{"formula": "Rb2Sn2SbBi", "sg": "P3m1", "xc": "DFT-PBEsol", "bulk modulus [GPa]": 22}
{"formula": "Hf4Mo3", "sg": "R-3m", "case": "on the lattice of Nb4Mo3", "xc": "SevenNet-0 (machine-learned potential)", "bulk modulus [GPa]": 206}
{"formula": "LaMnSbO6", "sg": "P312", "case": "at 3 GPa", "xc": "PBEsol+DMFT", "largest lasting moment of a d shell in the paramagnet [μB]": 2.959, "largest instantaneous moment of a d shell [μB]": 3.159}
{"formula": "Li2PbSnS2Se2", "sg": "P2", "case": "P2 order with 44% unlike pairs", "xc": "DFT-PBEsol", "hole mass (harmonic mean over directions) [m_e]": 0.578, "energy relative to the C2 order [meV/atom]": 3.798}
{"formula": "Co4GeSi", "sg": "P4/mmm", "xc": "DFT-r2SCAN", "energy of formation [eV/atom]": 0.08}
{"formula": "Mg4Pd3In", "sg": "P4/mmm", "xc": "DFT-PBEsol", "volume [Å³/atom]": 16.9}
{"formula": "Hg3ZnSe3Te", "sg": "Pmm2", "xc": "DFT-HSE06", "calculated band gap [eV]": 0.25}
{"formula": "NiAs-type MgS", "sg": "P63/mmc", "xc": "DFT-PBEsol", "calculated band gap [eV]": 3.35}
{"formula": "Sc4NiIn3", "sg": "P4/mmm", "case": "spins ferromagnetic", "xc": "DFT-PBEsol", "density of states within about 0.4 eV of the Fermi level [states/eV per atom]": 0.757, "largest spin moment on one atom [μB]": 0.000}
{"formula": "NbNi5", "sg": "C2/m", "xc": "DFT-PBEsol", "energy of formation [eV/atom]": -0.21}
{"formula": "Hf6HgBi2", "sg": "P-62m", "case": "on the lattice of Hf6ZnBi2", "xc": "TM", "calculated band gap [eV]": 0.00}
{"formula": "Ga4Al2PSb5", "sg": "R3", "case": "-4.5% biaxial strain in the (10-10) plane", "xc": "r2SCANh", "remark": "doubtful: the step to a band edge, which was taken from another method's bands, may not hold here", "calculated band gap [eV]": 0.47}
{"formula": "stannite Cu2HgSnTe4", "xc": "DFT-r2SCAN", "volume [Å³/atom]": 30.3}
{"formula": "RuAg7", "sg": "I4/mmm", "xc": "DFT-PBEsol", "net moment [μB/atom]": 0.00}
{"formula": "Ag8Al3Ga3", "sg": "Pm", "case": "Pm order with 42% unlike pairs", "xc": "DFT-r2SCAN", "calculated band gap [eV]": 0.00}
{"formula": "Li2Pb2Se3", "sg": "C2/m", "xc": "DFT-PBEsol", "lowest optical phonon at the zone centre (negative if imaginary) [cm⁻¹]": 47.94}